First-principles data

Si: silicon with 1 Pt and 1 H added, structure 1fd9b8 was studied in PBEsol, where its energy relative to the initial configuration equals -0.51 eV.
HfO2: polar orthorhombic HfO2 with 1 C, 1 Ti and 1 H added, and 1 Hf removed, in charge state +1, structure 85abba was studied in PBEsol, where its energy relative to the initial configuration equals -0.07 eV.